DFT (PBE) predicts that PdNiGe2 (space group P21/m) (-0.75% uniaxial strain along [010]) has a density of states within about 0.2 eV of the Fermi energy of 0.350 states/eV per atom. optB88-vdW gives MoN (space group P63/mmc) (-2.4% biaxial strain in the (0001) plane, other dimensions held) a density of states within about 0.2 eV of the Fermi energy of 0.358 states/eV per atom. WC predicts that PtPdCo4 (space group R-3m, No. 166) has a density of states within about 0.2 eV of the Fermi energy of 1.144 states/eV per atom, a spin polarization near the Fermi level of -58.61 % and a maximum site-projected spin moment of 1.909 μB. DFT (PBEsol) predicts that Fe2Co3Pt3 (space group P-4m2, No. 115) (-1.2% axial strain in the [001] direction) has a density of states within about 0.2 eV of the Fermi energy of 0.817 states/eV per atom, a spin polarization near the Fermi level of -51.14 % and a maximum site-projected spin moment of 3.010 μB. DFT (PBE) gives NbSb2 (space group C2/m, No. 12) (remark: doubtful) a density of states within about 0.2 eV of the Fermi energy of 0.160 states/eV per atom. DFT (PBEsol) gives Ni4HfZrSi4 (space group Cmmm) (+1% uniaxial strain along [010]) a density of states within about 0.2 eV of the Fermi energy of 0.557 states/eV per atom, a strain energy of 0.768 meV per atom and a uniaxial stress (+ tensile, − compressive) of 1.804 GPa. DFT (PBE) gives VN (space group P-6m2, No. 187) (in the WN lattice) (remark: doubtful) a density of states within about 0.2 eV of the Fermi energy of 0.141 states/eV per atom. DFT (PBEsol) predicts that NiCu2Al (space group F-43m, No. 216) has a density of states within about 0.2 eV of the Fermi energy of 0.416 states/eV per atom and an average band velocity magnitude at EF of 7.896 10⁵ m/s. PBEsol+D3(BJ) predicts that CuS (space group P42/mmc, No. 131) ((001)-plane biaxial strain: +3%, cell clamped out of plane) has a density of states within about 0.2 eV of the Fermi energy of 0.395 states/eV per atom and an average band velocity magnitude at EF of 6.231 10⁵ m/s. DFT (r2SCAN) gives Ba2Zr2Se3Te3 (space group Amm2, No. 38) a density of states within about 0.2 eV of the Fermi energy of 0.220 states/eV per atom. DFT-LDA predicts that an ultrathin sheet of Nb2W2S4Te3Se has a density of states within about 0.2 eV of the Fermi energy of 0.662 states/eV per atom. DFT (PBE) predicts that Sr2ZrFeO6 (space group Fm-3m, No. 225) (-0.8% axial strain in the [110] direction) has a density of states within about 0.2 eV of the Fermi energy of 0.362 states/eV per atom, a spin polarization near the Fermi level of -99.98 %, a maximum site-projected spin moment of 1.602 μB, a strain energy of 0.580 meV per atom and a uniaxial stress (+ tensile, − compressive) of -1.828 GPa. DFT (PBE) predicts that HfZr2TiN4 (space group Imm2) has a density of states within about 0.2 eV of the Fermi energy of 0.292 states/eV per atom. DFT (PBEsol) gives TiRu (space group R-3m, No. 166) a density of states within about 0.2 eV of the Fermi energy of 0.795 states/eV per atom and an average band velocity magnitude at EF of 5.250 10⁵ m/s. MS2 gives MgAl (space group R-3m, No. 166) (+1.5% axial strain in the [1-100] direction) a density of states within about 0.2 eV of the Fermi energy of 0.412 states/eV per atom and an average band velocity magnitude at EF of 11.48 10⁵ m/s. DFT (PBEsol) gives TiVMnFe (space group P4mm) (at 10 GPa) (remark: doubtful: the average over energy may be far from the value at the Fermi level itself, and can even change the other way) a density of states within about 0.2 eV of the Fermi energy of 0.281 states/eV per atom.